Computed values

When a neutral vacancy on the Cl sublattice in hexagonal LaCl3 (La-rich environment, 24 atoms per supercell) is calculated with MACE-MPA-0 (machine-learned potential), the defect formation enthalpy ΔH_f is -0.3 eV.